According to DFT-r2SCAN, the (001) surface plane of CrFeRb₄O₈ (P2₁/m) has a γ_surf of 0.2 J m⁻².
At the DFT-r2SCAN level, Sc₂YN (P6₃/mmc) shows a rigidity modulus of 45 GPa and a Young's modulus of elasticity of 113 GPa.